DFT results

Q: What does LAK on r2SCAN geometries give for an O atom (bonded to 1 In, 1 Ga and 1 Zn; 2.84 Å from the defect) at an O vacancy (charge 0; the missing O was bonded to 3 In and 1 Ga; nearest metals In at 1.5 Å, Ga at 1.8 Å, In at 2.6 Å, In at 2.7 Å and Ga at 3.2 Å) in a-InGaZnO4 at a low density of 5.53 g/cm³ (remark: such values missed their lab check; a learned potential made the glass; includes a lasting rearrangement of the glass)?
A: The nuclear quadrupole coupling constant C_Q of ¹⁷O is 4.42 MHz.